DFT results

compound & space group & system & theory & remark & room-temperature resistivity [uOhm cm] & experimental value \\
\hline
Nb2PtAu & Cmmm & - & r²SCAN & - & 13 & - \\
NbNiCuAl & P6$_{3}$mc & cell parameters taken from ZrNiCuAl & GGA-PBEsol & - & 107 & - \\
HfRuCu$_{4}$ & F-43m & - & r²SCAN & - & 76 & - \\
In2GaTe3 & P-3m1 & +2% biaxial strain in the (0001) plane & GGA-PBEsol & - & 26 & - \\
ScTa$_{5}$ & Cmmm & cell parameters taken from ScMo$_{5}$ & GGA-PBEsol & - & 36 & - \\
Ru$_{2}$PtNi & Cmmm & - & GGA-PBEsol & - & 14 & - \\
PdNiGe & P4/nmm & - & GGA-PBEsol & - & 12 & - \\
ZrNb$_{4}$VN$_{6}$ & R3 & - & GGA-PBEsol & - & 33 & - \\
In$_{2}$GaNSb$_{2}$ & P3m1 & - & r²SCAN & doubtful & 103 & - \\
TiVGeSi$_{3}$ & C2 & - & r²SCAN & - & 15 & - \\
C40 vanadium disilicide & - & - & GGA-PBEsol & - & 48 & resistivity = 66.5 μΩ cm (bulk cast sputtering target) \\
NbV$_{2}$Si$_{6}$ & C222 & - & GGA-PBEsol & - & 42 & - \\
Hf$_{2}$NbPt & Fm-3m & - & r²SCAN & - & 34 & - \\
SrCaAuCu & Amm2 & - & r²SCAN & - & 17 & - \\
WTi$_{4}$C$_{5}$ & I4/m & - & r²SCAN & - & 27 & - \\
ZrTiZnIn & P4mm & - & GGA-PBEsol & - & 33 & - \\